MACE-MPA-0+D3(BJ) (machine-learned potential) run on rhombohedral Ca3Sb2S4Te2 [#166] finished: E_f = -1.34 eV atom⁻¹